DFT results

Calculations on SnCr2NiO6 [R3, no. 146] with DFT-r2SCAN yield a ρ of 6.060 g cm⁻³, a mean nearest-neighbour (NN) spacing of 1.984 Å, a length of lattice vector a of 5.106 Å, a length of lattice vector c of 13.74 Å and an average of the 6 shortest interatomic distances from the Ni site of 2.078 Å.
Calculations on Sn5Se6 [C2/m, no. 12] with DFT-HSE06 yield a volume per atom of 28 A^3/atom.
With MACE-MPA-0+D3(BJ) (machine-learned potential), we obtain for ordered CsSi0.5Ge0.5H3 [Pm, no. 6] (remark: doubtful: it relaxed to a cell whose proportions differ from the given one's by over 8%; without LO-TO splitting) an ω_max(Γ) of 1863 1/cm.
Calculations on W2V2Ge3Si5 [P4mm] with DFT (LDA) yield a volume per atom of 13 A^3/atom.